Computed values

Ag5 Ca1 O6 Sb1 [P-31c, trigonal] by r²SCAN => strongest IR peak position 376 cm^-1, intensity of the strongest infrared line 1780 km/mol, summed IR intensity ΣI_IR 6717 km/mol, highest polar LO phonon frequency 633 cm^-1
Cs1 S2 Sm1 [R-3m, rhombohedral] by r²SCAN+rVV10 and r²SCAN => strongest IR peak position 168 cm^-1, intensity of the strongest infrared line 1190 km/mol, summed IR intensity ΣI_IR 1523 km/mol, highest polar LO phonon frequency 287 cm^-1
Gd1 Rb1 Te4 [P4/nbm, tetragonal] by r²SCAN+rVV10 and PBEsol => strongest IR peak position 124 cm^-1, intensity of the strongest infrared line 351 km/mol, summed IR intensity ΣI_IR 458 km/mol, highest polar LO phonon frequency 169 cm^-1
Ag1 Au2 F12 [P-1, triclinic] by r²SCAN+rVV10 and HSE06 => strongest IR peak position 631 cm^-1, intensity of the strongest infrared line 463 km/mol, summed IR intensity ΣI_IR 2086 km/mol, highest polar LO phonon frequency 679 cm^-1
S3 Sn2 Tl2 [C2/c, monoclinic] by r²SCAN+rVV10 and r²SCAN => strongest IR peak position 28 cm^-1, intensity of the strongest infrared line 598 km/mol, summed IR intensity ΣI_IR 3924 km/mol, highest polar LO phonon frequency 300 cm^-1
Cu6TaVTe8 [P-4m2] by r²SCAN+rVV10 and r²SCAN => strongest IR peak position 224 cm^-1, intensity of the strongest infrared line 65.1 km/mol, summed IR intensity ΣI_IR 242 km/mol, highest polar LO phonon frequency 300 cm^-1
Bi4 Mg1 O9 [P2/c, monoclinic] by r²SCAN => strongest IR peak position 323 cm^-1, intensity of the strongest infrared line 1818 km/mol, summed IR intensity ΣI_IR 11989 km/mol, highest polar LO phonon frequency 657 cm^-1
Bi2 Cr1 In1 O6 [P2₁/c, monoclinic] by r²SCAN+U and HSE06 => strongest IR peak position 390 cm^-1, intensity of the strongest infrared line 1651 km/mol, summed IR intensity ΣI_IR 10367 km/mol, highest polar LO phonon frequency 621 cm^-1
Br3 C1 Eu2 Li1 N2 [Fd-3m, cubic] by r²SCAN and HSE06 => strongest IR peak position 2063 cm^-1, intensity of the strongest infrared line 4006 km/mol, summed IR intensity ΣI_IR 5812 km/mol, highest polar LO phonon frequency 2086 cm^-1
SiO2 [C222] by r²SCAN => strongest IR peak position 1084 cm^-1, intensity of the strongest infrared line 590 km/mol, summed IR intensity ΣI_IR 2350 km/mol, highest polar LO phonon frequency 1277 cm^-1
Au1 O6 Pt1 Te1 [C2/c, monoclinic] by r²SCAN and HSE06 => strongest IR peak position 519 cm^-1, intensity of the strongest infrared line 1343 km/mol, summed IR intensity ΣI_IR 4740 km/mol, highest polar LO phonon frequency 668 cm^-1
orthorhombic perovskite NaCoF₃ by r²SCAN+U and HSE06 => strongest IR peak position 416 cm^-1, intensity of the strongest infrared line 181 km/mol, summed IR intensity ΣI_IR 1009 km/mol, highest polar LO phonon frequency 524 cm^-1
H1 O3 P1 Sn1 [Cc, monoclinic] by r²SCAN+rVV10 and r²SCAN => strongest IR peak position 1019 cm^-1, intensity of the strongest infrared line 715 km/mol, summed IR intensity ΣI_IR 4528 km/mol, highest polar LO phonon frequency 2455 cm^-1
hollandite-type MnO₂ by r²SCAN+U and HSE06 => strongest IR peak position 529 cm^-1, intensity of the strongest infrared line 1184 km/mol, summed IR intensity ΣI_IR 3464 km/mol, highest polar LO phonon frequency 812 cm^-1
CaCu3Fe2Sb2O12 [Pn-3] by r²SCAN+U and HSE06 => strongest IR peak position 490 cm^-1, intensity of the strongest infrared line 5085 km/mol, summed IR intensity ΣI_IR 16556 km/mol, highest polar LO phonon frequency 728 cm^-1
Cu2 F8 Sr1 [C2/m, monoclinic] by r²SCAN+rVV10 and r²SCAN => strongest IR peak position 670 cm^-1, intensity of the strongest infrared line 673 km/mol, summed IR intensity ΣI_IR 1895 km/mol, highest polar LO phonon frequency 727 cm^-1
Cu3 Fe4 Nd1 O12 [Im-3, cubic] by r²SCAN+U and HSE06 => strongest IR peak position 483 cm^-1, intensity of the strongest infrared line 11372 km/mol, summed IR intensity ΣI_IR 19348 km/mol, highest polar LO phonon frequency 648 cm^-1
Cl3 Dy1 [Cmcm, orthorhombic] by r²SCAN+rVV10 and r²SCAN => strongest IR peak position 164 cm^-1, intensity of the strongest infrared line 264 km/mol, summed IR intensity ΣI_IR 642 km/mol, highest polar LO phonon frequency 284 cm^-1
Mg1 S1 Se1 Zn1 [P3m1, trigonal] by r²SCAN => strongest IR peak position 226 cm^-1, intensity of the strongest infrared line 396 km/mol, summed IR intensity ΣI_IR 1163 km/mol, highest polar LO phonon frequency 396 cm^-1
zircon-type LuVO₄ [I4₁/amd, tetragonal] by r²SCAN => strongest IR peak position 799 cm^-1, intensity of the strongest infrared line 2851 km/mol, summed IR intensity ΣI_IR 5544 km/mol, highest polar LO phonon frequency 972 cm^-1
CaFe2O4-type SrY₂O₄ by r²SCAN => strongest IR peak position 266 cm^-1, intensity of the strongest infrared line 1850 km/mol, summed IR intensity ΣI_IR 5708 km/mol, highest polar LO phonon frequency 628 cm^-1
B2 O16 Pd1 S4 [P-1, triclinic] by r²SCAN+rVV10 and r²SCAN => strongest IR peak position 976 cm^-1, intensity of the strongest infrared line 4863 km/mol, summed IR intensity ΣI_IR 18729 km/mol, highest polar LO phonon frequency 1418 cm^-1
Cu1 Ga1 Se1 Te1 [Cc, monoclinic] by r²SCAN+rVV10 and r²SCAN => strongest IR peak position 233 cm^-1, intensity of the strongest infrared line 172 km/mol, summed IR intensity ΣI_IR 543 km/mol, highest polar LO phonon frequency 251 cm^-1
Al1 Ga1 S3 [Cc, monoclinic] by r²SCAN => strongest IR peak position 385 cm^-1, intensity of the strongest infrared line 338 km/mol, summed IR intensity ΣI_IR 2028 km/mol, highest polar LO phonon frequency 535 cm^-1